First-principles data

BaTlAsS$_{4}$ [P2$_{1}$/m, monoclinic] / r²SCAN+rVV10 / occupied As 4s band centre relative to the VBM -12.68 eV / number of electrons in occupied 4p states per As atom 2.8 / number of electrons in occupied 3p states per S atom 4.7 / occupied S 3p band centre relative to the VBM -1.70 eV
KCaSbS4 [P21/m] / r²SCAN+rVV10 / occupied S 3p band centre relative to the VBM -1.70 eV
AgCeBaSe$_{3}$ [Cmcm, orthorhombic] / r²SCAN+rVV10 / occupied Ce 4f band centre relative to the VBM -0.24 eV / number of electrons in occupied 4p states per Se atom 4.9 / occupied Se 4p band centre relative to the VBM -2.93 eV
AgYBaTe$_{2}$Se [Cmcm, orthorhombic] / r²SCAN+rVV10 / occupied Te 5s band centre relative to the VBM -10.58 eV / number of electrons in occupied 5p states per Te atom 4.9 / occupied Te 5p band centre relative to the VBM -2.05 eV / number of electrons in occupied 4p states per Se atom 5.0 / occupied Se 4p band centre relative to the VBM -2.80 eV
LuKCs$_{2}$As$_{2}$ [Ibam, orthorhombic] / r²SCAN+rVV10 / occupied Lu 4f band centre relative to the VBM -4.32 eV / number of electrons in occupied 4s states per As atom 1.7 / occupied As 4s band centre relative to the VBM -9.09 eV / number of electrons in occupied 4p states per As atom 4.5 / occupied As 4p band centre relative to the VBM -0.98 eV
Bi$_{4}$Te$_{5}$S [Cm, monoclinic] / r²SCAN+rVV10 / occupied Te 5p band centre relative to the VBM -2.31 eV / number of electrons in occupied 3p states per S atom 4.6 / occupied S 3p band centre relative to the VBM -2.69 eV
SmTlP$_{2}$Se$_{6}$ [P2$_{1}$, monoclinic] / r²SCAN+rVV10 / occupied Se 4p band centre relative to the VBM -2.51 eV
CeAgCs$_{2}$I$_{6}$ [Fm$\bar{3}$m, cubic] / r²SCAN+U / occupied Ce 4f band centre relative to the VBM -0.05 eV / number of electrons in occupied 5p states per I atom 5.5 / occupied I 5p band centre relative to the VBM -1.63 eV